{"formula": "monoclinic lanthanum orthotantalate (001)", "case": "slab thickness = 11.5 Å", "xc": "HSE06", "calculated minimum direct energy gap [eV]": 5.476}
{"formula": "As4Cd2Ge", "sg": "Pnma", "case": "substitutional Pd impurity at the Cd site, 1 out of 8", "xc": "HSE06", "ΔE_sub [eV]": 0.24}
{"formula": "SrIr", "sg": "Pnma", "xc": "PBEsol", "DOS within ~0.4 eV of EF [states/eV per atom]": 0.570}
{"formula": "CdZn2Se3", "sg": "I-4m2", "case": "neutral Zn vacancy, 30-atom cell, from the pure elements", "xc": "PBEsol+D3(BJ)", "remark": "doubtful: it includes the strain energy of another functional's geometry", "formation energy E_f [eV]": 3.31}
{"formula": "BeHgS2", "sg": "I-42d", "case": "Ag substituting for Be, 1 in 8", "xc": "r2SCAN-L", "remark": "doubtful", "total magnetic moment per cell [μ_B]": 0.334, "highest spin moment of any atom [μ_B]": 0.061}
{"formula": "indium gallium telluride (In2GaTe3)", "sg": "P-3m1", "case": "neutral Te antisite on the Ga site, calculated in a cell of 24 atoms", "xc": "r²SCAN", "mean outward displacement of first-shell atoms from the defect site [Å]": 0.100, "largest atomic shift in the host crystal [Å]": 0.102}
{"formula": "Sn2Si9C", "sg": "P3m1", "xc": "HSEsol", "DOS within ~0.4 eV of EF [states/eV per atom]": 0.125}
{"formula": "A-site-ordered perovskite AgCu3O12V4", "case": "neutral vanadium antisite on the Cu site, calculated in a cell of 40 atoms", "xc": "r2SCAN+D3(BJ)", "remark": "doubtful: the cells may be in different spin or electronic states, so their differences needn't come from the stated change", "DOS within ~0.4 eV of EF [states/eV per atom]": 0.300}
{"formula": "NpBr3 (neptunium(III) bromide)", "sg": "P63/m", "xc": "HSE06", "calculated VBM–CBM gap [eV]": 3.07}
{"formula": "Mg2HfPt3", "sg": "P-3m1", "case": "neutral Mg vacancy (next to 3 Hf, 3 Mg and 8 Pt), 36-atom cell, from the pure elements", "xc": "HSE06", "remark": "doubtful: it includes the strain energy of another functional's geometry", "formation energy E_f [eV]": 2.54}
{"formula": "AuSn2Bi intermetallic", "sg": "R3m", "xc": "MACE-MPA-0 (machine-learned potential)", "shear modulus (VRH average) [GPa]": 9.60, "aggregate Young's modulus Y (VRH) [GPa]": 27.09, "c11 [GPa]": 59.93, "c12 [GPa]": 44.83, "c13 [GPa]": 46.13, "c33 [GPa]": 58.88}
{"formula": "GeS3Sn2", "case": "2D slab", "xc": "MACE-MPA-0 (machine-learned potential)", "E_form [eV per atom]": -0.36}
{"formula": "V6Fe7 intermetallic", "sg": "R-3m", "case": "(10-11) surface plane, slab thickness = 11.8 Å", "xc": "r²SCAN", "remark": "doubtful", "DOS within ~0.2 eV of EF [states/eV per atom]": 0.932, "spin polarisation near the Fermi level [%]": -7.24, "highest spin moment of any atom [μ_B]": 3.161}
{"formula": "ordered PbS0.625Se0.375", "sg": "Pm", "xc": "LDA", "calculated widest band gap in the vicinity of the Fermi level [eV]": 0.233, "calculated E_LUMO − E_HOMO [eV]": 0.233}
{"formula": "Nb3W5 intermetallic", "sg": "Im-3m", "case": "neutral H interstitial, calculated in a cell of 32 atoms", "xc": "r²SCAN", "DOS within ~0.4 eV of EF [states/eV per atom]": 0.463}
{"formula": "HKO", "sg": "P21/c", "case": "neutral He interstitial, 24 atoms per supercell, pure elements as reference", "xc": "r²SCAN", "formation energy E_f [eV]": 0.48}
{"formula": "HfCo2Al5 intermetallic", "sg": "I4/mmm", "case": "substitutional Au impurity at the Co site, 1 out of 8", "xc": "r2SCAN+rVV10", "DOS within ~0.4 eV of EF [states/eV per atom]": 0.377}
{"formula": "indium telluride (In3Te4)", "sg": "R-3m", "case": "substitutional Cd impurity at the In site (site 1 of 2), 1 out of 12", "xc": "r²SCAN", "remark": "doubtful: it includes the strain energy of another functional's geometry", "ΔE_sub [eV]": 0.02}
{"formula": "Cs5CuBi2 intermetallic", "sg": "R-3m", "xc": "HSEsol", "calculated minimum direct energy gap [eV]": 1.270}
{"formula": "SrCa3Pt", "sg": "Pm-3m", "case": "neutral Sr-on-Pt antisite, 40-atom cell, from the pure elements", "xc": "PET-MAD-S 1.6 (machine-learned potential)", "formation energy E_f [eV]": 4.64}
{"formula": "YWN3", "sg": "Ama2", "case": "(100) surface, 5.6 Å film", "xc": "HSE06", "calculated minimum direct energy gap [eV]": 2.663}
{"formula": "ZrMnPt2 intermetallic", "sg": "I4/mmm", "case": "(100) surface plane, slab thickness = 12.0 Å", "xc": "r²SCAN", "magnetic moment per atom [μB/atom]": 1.01}
{"formula": "NiCu6Zn intermetallic", "sg": "P4/mmm", "case": "substitutional Pt impurity at the Cu site (site 1 of 2), 1 out of 24", "xc": "r²SCAN", "ΔE_sub [eV]": -0.61}
{"formula": "RbRuF6 (rubidium hexafluororuthenate(V))", "sg": "R-3m", "case": "(11-20) surface plane, slab thickness = 11.7 Å", "xc": "HSE06", "highest spin moment of any atom [μ_B]": 1.895}
{"formula": "hafnium zirconium vanadium sulfide (Hf2Zr2VS10)", "sg": "P3m1", "case": "substitutional As impurity at the S site (site 2 of 10), 1 out of 30", "xc": "r2SCAN+D3(BJ)", "remark": "doubtful: the moment doesn't fit the electron count, so bands are partly filled on this k-mesh", "total magnetic moment per cell [μ_B]": 3.373, "highest spin moment of any atom [μ_B]": 1.344}
{"formula": "Sr2Pt2Al3 intermetallic", "sg": "C2/m", "case": "(100) surface plane, slab thickness = 9.7 Å", "xc": "r2SCAN+SOC", "remark": "doubtful: it includes the strain energy of another functional's geometry", "surface energy [J m⁻²]": 1.07}
{"formula": "CaCo2PSi", "sg": "I4mm", "case": "neutral Co antisite on the Si site, calculated in a cell of 25 atoms", "xc": "vdW-DF-cx", "DOS within ~0.4 eV of EF [states/eV per atom]": 0.686}
{"formula": "monoclinic aluminum orthoniobate", "case": "substitutional Ir impurity at the Nb site, doped with 16.7% iridium", "xc": "rVV10", "total magnetic moment per cell [μ_B]": 2.004, "highest spin moment of any atom [μ_B]": 1.027}
{"formula": "HfPo (11-20)", "sg": "P63/mmc", "case": "slab thickness = 7.4 Å", "xc": "r²SCAN", "mean nearest-neighbour distance [Å]": 2.873, "geometric slab thickness excluding atomic radii [Å]": 6.296, "shortest interatomic contact [Å]": 2.791}
{"formula": "yttrium zinc telluride (Y6ZnTe2)", "sg": "P-62m", "case": "neutral Y monovacancy (11-fold site), 27 atoms per supercell, pure elements as reference", "xc": "r²SCAN", "formation energy E_f [eV]": 1.49}
{"formula": "RbK3Na2As2", "sg": "P3m1", "case": "neutral Na-on-K antisite (next to 4 As, 4 K and 3 Na), 32-atom cell, from the pure elements", "xc": "LDA", "remark": "doubtful: it includes the strain energy of another functional's geometry", "formation energy E_f [eV]": 0.23}
{"formula": "FeGa", "sg": "R-3m", "xc": "vdW-DF2", "DOS within ~0.4 eV of EF [states/eV per atom]": 0.786, "spin polarisation near the Fermi level [%]": -29.66, "highest spin moment of any atom [μ_B]": 2.043}